| compound | symmetry | case | expt. | method | calculated electronic band gap [eV] |
|---|---|---|---|---|---|
| Li₂MoTe₄ | #121 | at 2 GPa | - | PBEsol+DMFT | 0.00 |
| dolomite-type MgCdC₂O₆ | #148 | - | - | GGA-PBEsol | 3.70 |
| PbRuO3 | P63/mmc | - | - | HSE | 0.00 |
| Ni₄Au₂Ag₃ | #12 | - | - | HSE | 0.00 |
| TiSn₂PtS₈ | #8 | at 2 GPa | - | rev-vdW-DF2 | 0.00 |
| Hf₃Zr₃GaBi₂ | #189 | +4.5% equibiaxial strain in (112̄0) | - | LAK | 0.00 |
| ScAgP₂Se₆ | #163 | - | - | Hartree-Fock | 9.00 |
| Al₂NP | #160 | - | - | LC-ωPBE | 5.30 |
| Cu5Sn | Cmmm | on the lattice of Ni5Sn | unstrained Cu5Sn (phase not stated): band gap 0 eV (metallic, no gap) | r²SCAN | 0.00 |
| Rb₄IrO₄ | #12 | - | - | evGW0@r2SCAN | 3.23 |
| K₂NiPbO₄ | #10 | FM | - | PBEsol+U | 0.88 |
| CrAu₅ | #12 | under uniaxial strain of -1% in the [001] direction | - | GGA-PBEsol | 0.00 |
| Rb₂K₂AuBr₂Cl | #10 | - | - | HSE | 3.73 |
| Ti₄CoNi₃Ge₄ | #121 | using the Zr₄CoNi₃Ge₄ cell parameters | - | GGA-PBEsol | 0.00 |
| VWMoSe₆ | #156 | - | - | GGA-PBEsol | 0.00 |
| Ga2TeSe4 | I4/m | +1% uniaxial strain along [001] | - | HSE | 2.30 |
| G-phase MnAl₁₂ | - | (001) plane strained biaxially by +1.5%, remaining dimensions unchanged | - | GGA-PBEsol | 0.00 |
| Ga3Al4P6As | R3m | +3.6% biaxial strain in the (0001) plane, other dimensions held | - | GW (G₀W₀@r2SCAN) | 2.07 |
| C14 YOs2 | P63/mmc | - | band gap 0 eV (C14, a metal, no gap) | optB88-vdW | 0.00 |
| Ga5Al3PSb7 | Pmm2 | - | - | HSEsol | 0.85 |
| CaAg6Ge2 | P4/mmm | -1% biaxial strain in the (001) plane | - | HSE | 0.00 |
| TlCdCrCl6 | P312 | - | - | sX-LDA | 2.70 |
| In₅GaSb₅As | #156 | - | - | HSE | 0.00 |
| InBiO₄ | #63 | using the InVO₄ cell parameters | - | HSE | 1.67 |
| AlB₃N₃As | #187 | - | - | SCAN | 0.00 |
| ZrGe₂SiO₈ | #65 | - | - | GGA-PBEsol | 2.17 |
| WMoIr₂Ru₄ | #38 | using the WMoIr₂Co₄ cell parameters | - | HSEsol | 0.00 |
| α-WC | - | under uniaxial strain of -1.2% in the [11̄00] direction | unstrained WC (P-6m2): band gap 0 eV (a metal, no gap) | DFT-LDA | 0.00 |
| Fe₅Co₂Ni₅ | #12 | - | - | HSEsol | 0.00 |
| NaMgSbI₆ | #149 | - | - | MN15-L | 2.54 |
| CS₂ | #205 | - | - | rVV10 | 2.92 |
| KGdSeS | #10 | - | - | r2SCAN0 | 3.52 |